Simulation summary

Crystal & System & Method & Remark & N$_{s}$↑ − N$_{s}$↓ in the atom's PAW sphere [electrons] & Atomic p spin population (PAW sphere) [electrons] & d contribution to the atomic spin moment inside the PAW sphere [electrons] \\
\hline
reduced-density amorphous InGaZnO$_{4}$ (ρ = 4.75 g cm⁻³) & In atom (neighbours O at 2.04, 2.06, 2.10 and 2.10 Å; nearest metal Zn at 3.03 Å; 4.46 Å from the defect) at an O vacancy (charge +1; the missing O was bonded to 2 In and 1 Ga; nearest metals In at 1.6 Å, Ga at 1.9 Å, Zn at 2.5 Å, In at 2.8 Å and Ga at 3.0 Å) & LAK on r²SCAN geometries & a learned potential made the glass; this form is never the stable one in HSE06 & 0.003 & 0.004 & 0.001 \\